Computed values

Crystal, Symmetry, Case, Theory, Remark, Result, observed
MgPt5P, P4/mmm, -, r2SCAN, -, average DOS within approximately ±0.4 eV of the Fermi level 0.387 states/eV per atom, -
K4Cu2AsSb, Amm2, "neutral native K interstitial (K_i), simulation box of 32 atoms", r2SCAN, -, maximum atomic displacement in the host lattice 1.362 angstrom, -
Pd6InBi2, P-62m, -, r2SCAN, -, mean atomic volume 18.1 Å³/atom, -
RbCuCl3, I4/mmm, "neutral Rb vacancy, 40-atom cell", MS-PBEl, doubtful, largest atomic spin magnetic moment 0.317 μ_B, -
Ti2NiP, P21/m, -, r2SCAN, -, formation energy per atom -0.95 eV per atom, -
GeS2, I-42d, "Te on the S site (Te_S), with 12.5% tellurium", MN15-L, -, theoretical widest DOS gap near the Fermi level EF 2.289 eV; theoretical E_gap (HOMO-LUMO) 2.289 eV, "undoped GeS2 (amorphous): optical gap = 3.2 eV (298 K, approximate)"
La5In3(101) surface, I4/mcm, 5.5-Å-thick slab, HISS, -, theoretical E_gap 0.00 eV, -
Ta3Nb4C7, R-3m, "Ti on the Ta site (Ti_Ta) (site 2 of 2), with 16.7% titanium", optPBE-vdW, -, average DOS within approximately ±0.4 eV of the Fermi level 0.347 states/eV per atom, -
Mg2Cd4S3Se3, P3m1, "neutral vacancy on the S sublattice (V_S) (next to 3 Cd and 1 Mg), supercell size: 36 atoms, reference: pure elements", PBEsol, -, formation energy 3.19 eV, -
IrCuO4, I41md, -, PBEsol, -, stiffness matrix element C33 352.0 GPa; stiffness matrix element C44 51.18 GPa; Poisson's ratio νH in the Hill approximation 0.362; longitudinal wave velocity of the polycrystalline aggregate 5.829 km s⁻¹; transverse elastic wave velocity in the polycrystal 2.710 km s⁻¹; elastic Debye temperature θD 420.2 K, -
Y3IrO7, Cmcm, -, PBEsol, -, formation energy per atom -2.75 eV per atom, -
Fe8Pt, I4/mmm, -, PBEsol, -, a-axis lattice constant 8.565 angstrom; cell parameter along the c axis 2.861 angstrom; density ρ 10.15 g/cc; avg. NN distance rNN 2.415 angstrom; smallest interatomic separation 2.349 angstrom, -
RuI3, P-31m, "neutral vacancy on the I sublattice (V_I), 24-atom simulation cell, I-rich chemical potentials", PBEsol, doubtful: it includes the strain energy of another functional's geometry, formation energy 2.28 eV, -
YCo2AlC, Cmcm, "Cu on the Co site (Cu_Co), 1 out of 12", PET-OMat-S (machine-learned potential), -, substitutional energy 0.77 eV, -
AgSbS2(001) surface, P2/c, 5.4-Å-thick slab, SCAN, doubtful: it includes the strain energy of another functional's geometry, E_surf 0.22 J/m², -
MnFe2Ni(100) surface, I4/mmm, 5.2-Å-thick slab, PBEsol+DMFT, -, maximum long-time d-shell magnetic moment in the paramagnetic phase 3.606 μ_B; maximum equal-time d-shell moment 3.744 μ_B, -